Computed values

SrZn2Cl2F4 in Cm was studied in r²SCAN (remark: doubtful: the cell and its end members may not have kept one structure), where its energy relative to the composition-weighted average of SrZn2F6 and SrZn2Cl6 in their C2/m forms equals 25.18 meV per atom.